DFT results

- Sn2Ti2K2O7 (P-3m1, no. 164): r2SCAN formation energy per atom -2.47 eV per atom
- CoFeSbO6 (P-31c): r2SCAN+U formation energy per atom -1.35 eV per atom
- Zn11MnHf (C2/m, no. 12): r2SCAN formation energy per atom -0.11 eV per atom
- LaSrON (R3m, no. 160): r2SCAN formation energy per atom -2.23 eV per atom
- Co4ZrHfB4 (P4/mmm, no. 123): r2SCAN formation energy per atom -0.62 eV per atom
- WY6Te2 (P-62m, no. 189): r2SCAN+rVV10 formation energy per atom -0.61 eV per atom
- NpMnSr2Se5 (Cmc2_1, no. 36): r2SCAN+rVV10 formation energy per atom -1.79 eV per atom
- Ca6Rh2Au (Immm): r2SCAN formation energy per atom -0.42 eV per atom
- Zr2CSb (P63/mmc): r2SCAN formation energy per atom -0.91 eV per atom
- Rb2VO(P2O7) (Pnma): r2SCAN+U formation energy per atom -2.56 eV per atom
- NiZr2Ge2 (C2/m, no. 12): r2SCAN formation energy per atom -0.84 eV per atom
- Ti3PdZn2 (Pmmm): r2SCAN formation energy per atom -0.35 eV per atom
- In2Ag5Mg (I4/mmm, no. 139): r2SCAN formation energy per atom -0.08 eV per atom
- CsRb2PtO4 (Immm): r2SCAN formation energy per atom -1.21 eV per atom
- SnYBa (P4/nmm, no. 129): r2SCAN formation energy per atom -0.74 eV per atom
- ZnMg2La (Cmcm, no. 63): r2SCAN formation energy per atom -0.21 eV per atom
- Ir3Zr5 (P6_3/mcm, no. 193): r2SCAN formation energy per atom -0.81 eV per atom
- Pu2U3CeN6 (C2/m, no. 12): r2SCAN formation energy per atom -1.58 eV per atom
- ScSr2SbO6 (P2_1/c, no. 14): r2SCAN formation energy per atom -2.96 eV per atom
- La4PtAg2In (R-3m): r2SCAN formation energy per atom -0.61 eV per atom
- Cu3Pd3Hf2 (R32, no. 155): r2SCAN formation energy per atom -0.50 eV per atom
- SmSrCsBr6 (P-31c, no. 163): r2SCAN+rVV10 formation energy per atom -2.20 eV per atom
- PmLa2Rb3Se6 (C2/m, no. 12): r2SCAN+rVV10 formation energy per atom -2.07 eV per atom
- Y3La5P8 (R-3m, no. 166): r2SCAN+rVV10 formation energy per atom -1.82 eV per atom
- GaIn8Mg2 (P4/mmm, no. 123): r2SCAN formation energy per atom -0.03 eV per atom
- CuHf2As3 (P-4m2, no. 115): r2SCAN formation energy per atom -0.73 eV per atom
- Zn3CuPt4Ba2 (P-4m2, no. 115): r2SCAN formation energy per atom -0.62 eV per atom
- Zn2AuSc (Fm-3m, no. 225): r2SCAN formation energy per atom -0.48 eV per atom
- Sn3GaMg4Ba2 (P-4m2, no. 115): r2SCAN formation energy per atom -0.52 eV per atom
- Sr5SnTe6 (C2/m): r2SCAN+rVV10 formation energy per atom -1.72 eV per atom
- CeNaO2 (I4_1/amd, no. 141): r2SCAN+U formation energy per atom -3.00 eV per atom
- La3Cu4 (Cmcm): r2SCAN formation energy per atom -0.14 eV per atom